With PBEsol ΔSCF on r2SCAN+rVV10 geometries, we obtain for a C atom (in C6H18N3Sn; bonded to 3 H and N; one of 6 alike) of reacted Sn(NMe2)4 (split into C6H18N3Sn (on Cu) and C2H6N (on Cu)) on bare Cu(100) (coverage 0.99 per nm²) (remark: not checked against measurements; other products may be lower) a C 1s BE shift vs. C bonded to 3 H and N in Sn(NMe2)4(g) (WF of adsorbate-free surface added) of -0.96 eV.
With HSE06 ΔSCF on r2SCAN+rVV10 geometries, we obtain for a C atom (in C6H13O3V; bonded to O and 2 C) of the adsorbed product of the step O-VO(OiPr)2* + H → O-VO(OiPr)(OCMe2)* + H2 (earlier: VO(OiPr)3 binds at O-H and loses OiPr as iPrOH) on silanol-terminated SiO₂ (α-cristobalite, (101) face) with 4.9 single ≡Si–OH sites per nm² (adsorbed at an areal density of 0.61/nm²) (remark: not checked against measurements; the product may have lower forms; less sure, as electrons probably drifted into a level that the hole pulls down) a core-level C 1s binding-energy shift (relative to C bonded to H, O and 2 C in gaseous VO(OiPr)3) of 1.10 eV.
Calculations on a C atom (bonded to 2 H, O and C) of intact adsorbed EtOH on fluorinated monoclinic HfO₂(001) surface with 7.6 bridging F atoms per nm² (adsorbed at an areal density of 0.95/nm²) with HSE06 ΔSCF on r2SCAN+rVV10 geometries (remark: not checked against measurements; one of several forms of this termination; the surface is metastable, as it has a lower form) yield a C 1s core-level shift (CLS) vs. gas-phase EtOH C bonded to 2 H, O and C of 0.09 eV.
Calculations on As on C's site next to Be on C's site in C (Fd-3m) (charge -1, atom: C with 3 C at 1.50 to 1.52 Å and 1 Be at 1.61 Å, 1.6 Å from the defect) with HSE06 ΔSCF on r2SCAN geometries (remark: such values missed their lab check; one k-point can split like atoms by about 0.3 eV) yield a change in carbon 1s binding energy from its perfect-crystal value of -3.21 eV.